Relaxed structures from a DFT study of the aqueous cleavage of the Si-Si bond of SiH(SiH3)2-SiH3 (a cluster model of silicon) by HF2⁻; 2 further explicit waters

They can include metastable forms and fragments. Learned potentials proposed many of the starting structures.

The reactants' complex (2 F, 15 H, 2 O and 4 Si atoms, charge -1, singlet), relaxed in B3LYP-D4 in a continuum of water:
23
pbc="F F F"
Si -2.295 0.368 -0.398
Si -0.039 0.506 -1.023
Si 0.976 2.308 0.084
Si 0.097 0.848 -3.34
F 2.357 -1.302 2.038
F 1.753 -3.141 0.82
O -0.04 -0.553 2.934
O -0.933 -2.727 1.336
H -2.941 -0.835 -0.986
H -3.007 1.573 -0.903
H -2.452 0.321 1.079
H 0.67 -0.753 -0.67
H 0.818 2.182 1.558
H 2.427 2.379 -0.23
H 0.338 3.58 -0.347
H -0.603 2.109 -3.699
H -0.542 -0.271 -4.083
H 1.513 0.955 -3.782
H 2.069 -2.243 1.408
H 0.881 -0.737 2.624
H -0.239 0.34 2.618
H -0.784 -1.931 1.891
H -0.024 -2.976 1.069

The products' complex (2 F, 15 H, 2 O and 4 Si atoms, charge -1, singlet), relaxed in B3LYP-D4 in a continuum of water:
23
pbc="F F F"
Si -0.742 -1.071 -1.447
Si 0.525 -1.207 0.531
Si -0.057 0.106 2.394
Si 0.524 2.872 -0.745
F -0.719 -2.436 1.124
F 1.764 -0.032 -0.036
O -3.352 -2.091 1.593
O 3.093 -0.162 -2.387
H -0.968 -2.427 -2.028
H -2.092 -0.511 -1.156
H -0.144 -0.231 -2.522
H 1.57 -2.256 0.664
H 0.779 1.323 2.588
H 0.025 -0.688 3.655
H -1.473 0.562 2.281
H -0.543 1.968 -0.255
H 1.117 2.336 -1.991
H -0.079 4.2 -1.035
H 2.456 0.147 -3.048
H -2.392 -2.208 1.416
H -3.468 -1.131 1.653
H 2.604 -0.105 -1.537
H 1.57 3.041 0.29

An intermediate (2 F, 15 H, 2 O and 4 Si atoms, charge -1, singlet), relaxed in B3LYP-D4 in a continuum of water:
23
pbc="F F F"
Si -1.3 -0.099 1.482
Si -0.389 -1.468 -0.186
Si 1.689 -0.855 -1.077
Si 0.759 -2.832 1.537
F -1.324 -0.53 -1.551
F -2.974 3.288 -1.448
O 0.871 2.725 0.125
O -0.933 2.046 -1.836
H -0.209 0.381 2.378
H -2.055 1.103 1.027
H -2.232 -0.888 2.341
H -1.108 -2.685 -0.662
H 2.388 0.018 -0.086
H 2.569 -2.042 -1.28
H 1.668 -0.105 -2.366
H 1.895 -2.192 2.285
H -0.136 -3.342 2.632
H 1.369 -4.085 0.973
H -2.118 2.758 -1.598
H 1.445 3.455 -0.156
H 1.486 2.008 0.35
H -0.266 2.273 -1.142
H -1.093 1.069 -1.742

An intermediate (2 F, 15 H, 2 O and 4 Si atoms, charge -1, singlet), relaxed in B3LYP-D4 in a continuum of water:
23
pbc="F F F"
Si 0.224 -1.72 -0.862
Si 0.193 -0.415 1.094
Si -0.449 1.831 0.827
Si 3.173 1.03 -0.526
F -0.998 -1.095 2.066
F 4.893 -0.516 -2.443
O -2.933 0.013 -1.201
O -3.683 -1.03 1.269
H 0.107 -0.865 -2.068
H 1.493 -2.489 -0.947
H -0.906 -2.688 -0.851
H 1.397 -0.597 1.939
H 0.482 2.733 1.553
H -1.815 2.028 1.386
H -0.466 2.211 -0.607
H 3.631 1.253 0.897
H 1.808 0.403 -0.242
H 2.707 2.423 -0.883
H 4.261 0.055 -1.735
H -2.909 -0.743 -1.806
H -3.225 -0.367 -0.341
H -4.177 -0.376 1.788
H -2.808 -1.079 1.696
